| Crystal | System | Functional | Remark | Result |
|---|---|---|---|---|
| amorphous indium-gallium oxide (1:2 In:Ga) | 108 O atoms, defect-free, quenched sample 1 | LAK on r²SCAN geometries | such values missed their lab check; a learned potential made the glass | mean abs(C_Q) of O-17 over all sites 4.06 MHz; magnitude of the ¹⁷O quadrupole coupling constant C_Q averaged over the 76 atoms with 3 metal nearest neighbors 4.74 MHz; magnitude of the ¹⁷O quadrupole coupling constant C_Q averaged over the 32 atoms with 4 metal nearest neighbors 2.43 MHz |
| InGaZnO₄ in a low-density amorphous state at 5.24 g/cm³ | 96 O atoms, defect-free, quenched sample 7 | LAK on r²SCAN geometries | such values missed their lab check; a learned potential made the glass | mean abs(C_Q) of O-17 over all sites 3.87 MHz; magnitude of the ¹⁷O quadrupole coupling constant C_Q averaged over the 67 atoms with 3 metal nearest neighbors 4.50 MHz; magnitude of the ¹⁷O quadrupole coupling constant C_Q averaged over the 29 atoms with 4 metal nearest neighbors 2.43 MHz |
| amorphous In-Zn oxide (In:Zn = 1:1) | 90 O atoms, defect-free, quenched sample 1 | LAK on r²SCAN geometries | such values missed their lab check; a learned potential made the glass | mean abs(C_Q) of O-17 over all sites 2.39 MHz; magnitude of the ¹⁷O quadrupole coupling constant C_Q averaged over the 18 atoms with 3 metal nearest neighbors 3.94 MHz; magnitude of the ¹⁷O quadrupole coupling constant C_Q averaged over the 71 atoms with 4 metal nearest neighbors 2.01 MHz |
| amorphous Ga-Zn oxide (Ga:Zn = 1:5) | 78 O atoms, defect-free, quenched sample 1 | HSE06 on r²SCAN geometries | such values missed their lab check; a learned potential made the glass | mean abs(C_Q) of O-17 over all sites 3.10 MHz; magnitude of the ¹⁷O quadrupole coupling constant C_Q averaged over the 24 atoms with 3 metal nearest neighbors 4.63 MHz; magnitude of the ¹⁷O quadrupole coupling constant C_Q averaged over the 53 atoms with 4 metal nearest neighbors 2.43 MHz |
| non-crystalline In–Ga–Zn oxide with [In]:[Ga]:[Zn] = 1:3:2 | 96 O atoms, defect-free, quenched sample 1 | HSE06 on r²SCAN geometries | such values missed their lab check; a learned potential made the glass | mean abs(C_Q) of O-17 over all sites 4.41 MHz; magnitude of the ¹⁷O quadrupole coupling constant C_Q averaged over the 68 atoms with 3 metal nearest neighbors 5.07 MHz; magnitude of the ¹⁷O quadrupole coupling constant C_Q averaged over the 28 atoms with 4 metal nearest neighbors 2.82 MHz |
| non-crystalline In–Ga–Zn oxide with [In]:[Ga]:[Zn] = 1:2:1 | 99 O atoms, defect-free, quenched sample 2 | LAK on r²SCAN geometries | such values missed their lab check; a learned potential made the glass | mean abs(C_Q) of O-17 over all sites 3.94 MHz; magnitude of the ¹⁷O quadrupole coupling constant C_Q averaged over the 64 atoms with 3 metal nearest neighbors 4.55 MHz; magnitude of the ¹⁷O quadrupole coupling constant C_Q averaged over the 35 atoms with 4 metal nearest neighbors 2.81 MHz |
| non-crystalline In–Ga–Zn oxide with [In]:[Ga]:[Zn] = 4:1:1 | defect-free | LAK on r²SCAN geometries | such values missed their lab check; a learned potential made the glass | mean ¹⁷O QCC magnitude (C_Q, average of 4 quenched configurations) 3.01 MHz; mean absolute ¹⁷O quadrupolar coupling constant C_Q (minimum of 4 quenched samples) 2.80 MHz; average absolute oxygen-17 quadrupole coupling constant C_Q (largest of 4 quenched samples) 3.15 MHz; scatter (1σ) of the mean size of the quadrupole coupling C_Q of ¹⁷O (over 4 quenched samples) 0.15 MHz; mean size of the quadrupole coupling C_Q of ⁶⁷Zn (mean over 4 quenched samples) 24.5 MHz; mean size of the quadrupole coupling C_Q of ⁶⁷Zn (lowest of 4 quenched samples) 22.1 MHz |
| amorphous In-Ga-Zn oxide (In:Ga:Zn = 10:1:1) | 105 O atoms, defect-free, quenched sample 1 | r²SCAN with semicore states | such values missed their lab check; a learned potential made the glass | mean abs(C_Q) of O-17 over all sites 3.03 MHz; magnitude of the ¹⁷O quadrupole coupling constant C_Q averaged over the 38 atoms with 3 metal nearest neighbors 4.48 MHz; magnitude of the ¹⁷O quadrupole coupling constant C_Q averaged over the 67 atoms with 4 metal nearest neighbors 2.20 MHz |
| non-crystalline In–Ga–Zn oxide with [In]:[Ga]:[Zn] = 3:1:2 | 96 O atoms, defect-free, quenched sample 6 | LAK on r²SCAN geometries | such values missed their lab check; a learned potential made the glass | mean abs(C_Q) of O-17 over all sites 2.78 MHz; magnitude of the ¹⁷O quadrupole coupling constant C_Q averaged over the 27 atoms with 3 metal nearest neighbors 4.09 MHz; magnitude of the ¹⁷O quadrupole coupling constant C_Q averaged over the 67 atoms with 4 metal nearest neighbors 2.27 MHz |
| amorphous gallium-zinc oxide (5:1 Ga:Zn) | 102 O atoms, defect-free, quenched sample 1 | HSE06 on r²SCAN geometries | such values missed their lab check; a learned potential made the glass | mean abs(C_Q) of O-17 over all sites 4.95 MHz; magnitude of the ¹⁷O quadrupole coupling constant C_Q averaged over the 80 atoms with 3 metal nearest neighbors 5.51 MHz; magnitude of the ¹⁷O quadrupole coupling constant C_Q averaged over the 20 atoms with 4 metal nearest neighbors 2.69 MHz |
| amorphous indium-gallium oxide (1:5 In:Ga) | 108 O atoms, defect-free, quenched sample 1 | LAK on r²SCAN geometries | such values missed their lab check; a learned potential made the glass | mean abs(C_Q) of O-17 over all sites 4.49 MHz; magnitude of the ¹⁷O quadrupole coupling constant C_Q averaged over the 91 atoms with 3 metal nearest neighbors 4.86 MHz; magnitude of the ¹⁷O quadrupole coupling constant C_Q averaged over the 16 atoms with 4 metal nearest neighbors 2.38 MHz |
| non-crystalline In–Ga–Zn oxide with [In]:[Ga]:[Zn] = 1:1:2 | 90 O atoms, defect-free, quenched sample 2 | r2SCAN meta-GGA | such values missed their lab check; a learned potential made the glass | mean abs(C_Q) of O-17 over all sites 3.50 MHz; magnitude of the ¹⁷O quadrupole coupling constant C_Q averaged over the 41 atoms with 3 metal nearest neighbors 4.67 MHz; magnitude of the ¹⁷O quadrupole coupling constant C_Q averaged over the 49 atoms with 4 metal nearest neighbors 2.52 MHz |
| non-crystalline In–Ga–Zn oxide with [In]:[Ga]:[Zn] = 1:1:4 | 84 O atoms, defect-free, quenched sample 1 | HSE06 on r²SCAN geometries | such values missed their lab check; a learned potential made the glass | mean abs(C_Q) of O-17 over all sites 3.24 MHz; magnitude of the ¹⁷O quadrupole coupling constant C_Q averaged over the 26 atoms with 3 metal nearest neighbors 4.73 MHz; magnitude of the ¹⁷O quadrupole coupling constant C_Q averaged over the 58 atoms with 4 metal nearest neighbors 2.57 MHz |
| non-crystalline In–Ga–Zn oxide with [In]:[Ga]:[Zn] = 4:2:3 | 96 O atoms, defect-free, quenched sample 6 | r²SCAN with semicore states | such values missed their lab check; a learned potential made the glass | mean abs(C_Q) of O-17 over all sites 3.49 MHz; magnitude of the ¹⁷O quadrupole coupling constant C_Q averaged over the 46 atoms with 3 metal nearest neighbors 4.69 MHz; magnitude of the ¹⁷O quadrupole coupling constant C_Q averaged over the 49 atoms with 4 metal nearest neighbors 2.39 MHz |
| amorphous indium-gallium oxide (3:1 In:Ga) | 108 O atoms, defect-free, quenched sample 2 | r2SCAN meta-GGA | such values missed their lab check; a learned potential made the glass | mean abs(C_Q) of O-17 over all sites 3.68 MHz; magnitude of the ¹⁷O quadrupole coupling constant C_Q averaged over the 53 atoms with 3 metal nearest neighbors 4.76 MHz; magnitude of the ¹⁷O quadrupole coupling constant C_Q averaged over the 55 atoms with 4 metal nearest neighbors 2.63 MHz |
| non-crystalline In–Ga–Zn oxide with [In]:[Ga]:[Zn] = 2:2:1 | 98 O atoms, defect-free, quenched sample 4 | HSE06 on r²SCAN geometries | such values missed their lab check; a learned potential made the glass | mean abs(C_Q) of O-17 over all sites 4.23 MHz; magnitude of the ¹⁷O quadrupole coupling constant C_Q averaged over the 61 atoms with 3 metal nearest neighbors 5.02 MHz; magnitude of the ¹⁷O quadrupole coupling constant C_Q averaged over the 37 atoms with 4 metal nearest neighbors 2.94 MHz |
| amorphous In-Zn oxide (In:Zn = 1:3) | defect-free | LAK on r²SCAN geometries | such values missed their lab check; a learned potential made the glass | mean ¹⁷O QCC magnitude (C_Q, average of 4 quenched configurations) 2.28 MHz; mean absolute ¹⁷O quadrupolar coupling constant C_Q (minimum of 4 quenched samples) 2.21 MHz; average absolute oxygen-17 quadrupole coupling constant C_Q (largest of 4 quenched samples) 2.44 MHz; scatter (1σ) of the mean size of the quadrupole coupling C_Q of ¹⁷O (over 4 quenched samples) 0.11 MHz; mean size of the quadrupole coupling C_Q of ⁶⁷Zn (mean over 4 quenched samples) 21.0 MHz; mean size of the quadrupole coupling C_Q of ⁶⁷Zn (lowest of 4 quenched samples) 20.1 MHz |
| non-crystalline In–Ga–Zn oxide with [In]:[Ga]:[Zn] = 5:1:6 | defect-free | LAK on r²SCAN geometries | such values missed their lab check; a learned potential made the glass | mean ¹⁷O QCC magnitude (C_Q, average of 4 quenched configurations) 2.72 MHz; mean absolute ¹⁷O quadrupolar coupling constant C_Q (minimum of 4 quenched samples) 2.49 MHz; average absolute oxygen-17 quadrupole coupling constant C_Q (largest of 4 quenched samples) 2.86 MHz; scatter (1σ) of the mean size of the quadrupole coupling C_Q of ¹⁷O (over 4 quenched samples) 0.17 MHz; mean size of the quadrupole coupling C_Q of ⁶⁷Zn (mean over 4 quenched samples) 20.8 MHz; mean size of the quadrupole coupling C_Q of ⁶⁷Zn (lowest of 4 quenched samples) 20.4 MHz |
| non-crystalline In₂O₃ | 108 O atoms, defect-free, quenched sample 3 | LAK on r²SCAN geometries | such values missed their lab check; a learned potential made the glass | mean abs(C_Q) of O-17 over all sites 2.88 MHz; magnitude of the ¹⁷O quadrupole coupling constant C_Q averaged over the 40 atoms with 3 metal nearest neighbors 3.99 MHz; magnitude of the ¹⁷O quadrupole coupling constant C_Q averaged over the 67 atoms with 4 metal nearest neighbors 2.23 MHz |
| amorphous In-Ga-Zn oxide (In:Ga:Zn = 2:1:1) | 99 O atoms, defect-free, quenched sample 3 | r2SCAN meta-GGA | such values missed their lab check; a learned potential made the glass | mean abs(C_Q) of O-17 over all sites 3.57 MHz; magnitude of the ¹⁷O quadrupole coupling constant C_Q averaged over the 45 atoms with 3 metal nearest neighbors 4.63 MHz; magnitude of the ¹⁷O quadrupole coupling constant C_Q averaged over the 54 atoms with 4 metal nearest neighbors 2.68 MHz |
| amorphous In-Ga-Zn oxide (In:Ga:Zn = 5:1:3) | defect-free | r2SCAN meta-GGA | such values missed their lab check; a learned potential made the glass | mean ¹⁷O QCC magnitude (C_Q, average of 4 quenched configurations) 2.98 MHz; mean absolute ¹⁷O quadrupolar coupling constant C_Q (minimum of 4 quenched samples) 2.80 MHz; average absolute oxygen-17 quadrupole coupling constant C_Q (largest of 4 quenched samples) 3.11 MHz; scatter (1σ) of the mean size of the quadrupole coupling C_Q of ¹⁷O (over 4 quenched samples) 0.15 MHz; mean size of the quadrupole coupling C_Q of ⁶⁷Zn (mean over 4 quenched samples) 21.0 MHz; mean size of the quadrupole coupling C_Q of ⁶⁷Zn (lowest of 4 quenched samples) 19.5 MHz |
| non-crystalline In–Ga–Zn oxide with [In]:[Ga]:[Zn] = 2:1:2 | 91 O atoms, defect-free, quenched sample 1 | r²SCAN with semicore states | such values missed their lab check; a learned potential made the glass | mean abs(C_Q) of O-17 over all sites 3.15 MHz; magnitude of the ¹⁷O quadrupole coupling constant C_Q averaged over the 37 atoms with 3 metal nearest neighbors 4.41 MHz; magnitude of the ¹⁷O quadrupole coupling constant C_Q averaged over the 54 atoms with 4 metal nearest neighbors 2.29 MHz |
| amorphous indium-gallium oxide (2:1 In:Ga) | 108 O atoms, defect-free, quenched sample 1 | r²SCAN with semicore states | such values missed their lab check; a learned potential made the glass | mean abs(C_Q) of O-17 over all sites 3.90 MHz; magnitude of the ¹⁷O quadrupole coupling constant C_Q averaged over the 60 atoms with 3 metal nearest neighbors 4.90 MHz; magnitude of the ¹⁷O quadrupole coupling constant C_Q averaged over the 48 atoms with 4 metal nearest neighbors 2.64 MHz |
| non-crystalline In–Ga–Zn oxide with [In]:[Ga]:[Zn] = 3:2:1 | 102 O atoms, defect-free, quenched sample 2 | HSE06 on r²SCAN geometries | such values missed their lab check; a learned potential made the glass | mean abs(C_Q) of O-17 over all sites 3.96 MHz; magnitude of the ¹⁷O quadrupole coupling constant C_Q averaged over the 55 atoms with 3 metal nearest neighbors 5.05 MHz; magnitude of the ¹⁷O quadrupole coupling constant C_Q averaged over the 46 atoms with 4 metal nearest neighbors 2.73 MHz |